First-principles data

CrLa2O6Zn in R-3 by DFT-r2SCAN => largest atomic spin magnetic moment 1.829 Bohr magnetons
Rb2MnHgCl6 in Fm-3m, (100) surface, 10.8 Å film by HISS (remark: not the ground state) => largest atomic spin magnetic moment 4.603 Bohr magnetons
O8TaTi2V in Imm2 by DFT-r2SCAN => largest atomic spin magnetic moment 1.576 Bohr magnetons
CCrHfN in Cm by DFT-r2SCAN => largest atomic spin magnetic moment 2.385 Bohr magnetons